DFT results

[r2SCAN+U] monoclinic Ag₃MnF₆ [C2/m, no. 12]: calculated density = 5.12 g/cm3, energy relative to the most stable decomposition products = 89 meV atom⁻¹
[r2SCAN+U] cubic potassium hexafluoromanganate(IV): calculated density = 3.06 g/cm3, energy relative to the most stable decomposition products = 5 meV atom⁻¹; vs measured: density = 2.891 g/cm³ (cubic, K2PtCl6 type, X-ray diffraction)
[vdW-DF3-opt2] demicheleite-(Cl) (bismuth sulfochloride) [Pnma, no. 62]: calculated density = 6.00 g/cm3, energy relative to the most stable decomposition products = -35 meV atom⁻¹; vs measured: density = 6.04 g/cm³ (298 K, X-ray)
[DFT-PBE] full-Heusler Rh₂TiSn: calculated density = 9.64 g/cm3, energy relative to the most stable decomposition products = 11 meV atom⁻¹, E_coh per atom = 5.62 eV atom⁻¹, electronic DOS g(EF) = 1.33 per eV per atom
[DFT-r2SCAN] VCo6Be16 [Fd-3m]: calculated density = 4.36 g/cm3, energy relative to the most stable decomposition products = 253 meV atom⁻¹, E_coh per atom = 4.06 eV atom⁻¹, electronic DOS g(EF) = 0.41 per eV per atom
[r2SCAN+rVV10] rhombohedral Bi₂Ge₇Te₁₀ [R3m, no. 160]: calculated density = 6.75 g/cm3, energy relative to the most stable decomposition products = 48 meV atom⁻¹, E_coh per atom = 3.16 eV atom⁻¹
[r2SCAN+U] monoclinic ordered K₀.₅Li₀.₅NiO₂ [C2/m, no. 12]: calculated density = 4.72 g/cm3, energy relative to the most stable decomposition products = 41 meV atom⁻¹
[DFT-r2SCAN] orthorhombic Sr₃Mn₂Cu₂As₄ [Immm, no. 71]: calculated density = 5.39 g/cm3, energy relative to the most stable decomposition products = 106 meV atom⁻¹, E_coh per atom = 3.66 eV atom⁻¹, electronic DOS g(EF) = 0.12 per eV per atom
[DFT-r2SCAN] tetragonal Li₇SiF₃ [P4/mmm, no. 123]: calculated density = 1.72 g/cm3, energy relative to the most stable decomposition products = 197 meV atom⁻¹, E_coh per atom = 3.31 eV atom⁻¹, electronic DOS g(EF) = 0.16 per eV per atom
[DFT-PBE] cubic Th₃Pt₃Bi₄ [I4̄3d, no. 220]: calculated density = 13.51 g/cm3, energy relative to the most stable decomposition products = -114 meV atom⁻¹, E_coh per atom = 5.47 eV atom⁻¹
[PBE+U] rhombohedral BaLaMn₂O₆ [R3̄, no. 148]: calculated density = 6.07 g/cm3
[r2SCAN+U] triclinic BeNi₂F₉ [P1, no. 1]: calculated density = 3.90 g/cm3
[DFT-r2SCAN] monoclinic TlIn₃Te₆ [Pm, no. 6]: calculated density = 4.26 g/cm3, E_coh per atom = 2.58 eV atom⁻¹
[DFT-r2SCAN] tetragonal Ac₂AgO₄ [I4/mmm, no. 139]: calculated density = 9.16 g/cm3, energy relative to the most stable decomposition products = 199 meV atom⁻¹, E_coh per atom = 5.55 eV atom⁻¹, electronic DOS g(EF) = 0.13 per eV per atom
[r2SCAN+rVV10] orthorhombic CsTiBr₄ [Cmcm, no. 63]: calculated density = 4.05 g/cm3, energy relative to the most stable decomposition products = 106 meV atom⁻¹, E_coh per atom = 3.54 eV atom⁻¹
[r2SCAN+U] monoclinic Li₅Fe₄O₉ [C2/m, no. 12]: calculated density = 4.23 g/cm3, energy relative to the most stable decomposition products = 90 meV atom⁻¹